Calculated properties

Formula & Case & Theory & Remark & Result \\
\hline
Ti solute at the Σ3 (111)[1-10] STGB in fcc Ir & solute concentration at the boundary of 1 atom/0.77 nm² & r2SCAN & not checked against measurements & free-surface segregation energy from a substitutional site in bulk Ir (negative if bound) (solute at its most stable site on either fracture surface) -0.49 eV \\
MgSiO3 with an amorphous structure & reaction Si-O + NH3 → Si-NH2 + H-O of one molecule with one Si-O bond, for one representative 1.63 Å Si–O bond, attacked Si coordinated by 4 O, leaving O by 2 Si, Si–O–Si angle 125° & r2SCAN+rVV10 & this method missed its lab check on reaction energies; a learned potential made the glass; other bonds change too; the search is unsure in glasses with a metal & reaction energy (from the free gas and the empty glass, negative if favourable) 1.68 eV \\
the gas-phase reaction AlH2(EtCp) → AlH(EtCp) + H & - & rev-vdW-DF2//PBE0-D3(BJ) & not checked against measurements & reaction enthalpy at 298 K 325.5 kJ/mol \\
reaction SiH4* + I* → SiH3* + HI* on Si-terminated NbSi2(10-12) & - & rev-vdW-DF2 & not checked against measurements & reaction energy (each species adsorbed separately) 1.25 eV \\
NH3(ads) → NH2(ads) + H(ads) on Mo(110) at a (CH3)3CN precoverage of 1.7 nm⁻² & 1.75 nm² surface supercell & RPBE//rev-vdW-DF2 & the clean surface's cell may differ in width & energy of the transition state less that on the clean surface, both relative to the gas 0.01 eV \\
t-HfO2:Co (P42/nmc) with 9.38% Co on the cation sublattice and 4.69% charge-compensating V_O on the O sublattice & zero pressure, one Hf29Co3O61 SQS & r2SCAN+rVV10 & not checked against measurements; the tetragonal cell is distorted, and is tetragonal only on average & theoretical band gap (counting any defect levels) 1.61 eV \\
dissociation step cyclo[C(CH3)(SiI3)CHCHCHCH]_ads → CpMe_ads + SiI3_ads on the PtSi(011) slab terminated by Si (bulk cell axes b < a < c) & - & rev-vdW-DF2 & - & C-Si distance in the transition state (breaking bond) 2.68 Å; magnitude of the transition state's imaginary frequency (rigid slab) 99 cm-1; net Bader charge on the adsorbate in the transition state -1.10 e; zero-point correction to the forward barrier -0.06 eV \\
bare RuAl(110) & surface Ru atom (bonded to 6 Al and 4 Ru, and to P of the adsorbate; 0.1 Å above the adsorbate-free surface's top heavy atom) beside intact adsorbed PCl3, coverage 1.00 per nm² & r2SCAN ΔSCF on r2SCAN+rVV10 geometries & its lab check passed, but had no case like this; its calibration, in a metal, may not carry over; at best metastable, as a reacted form is lower & core-level Ru 3d5/2 binding energy (from the Fermi level, calibrated to one measured line) 279.12 eV \\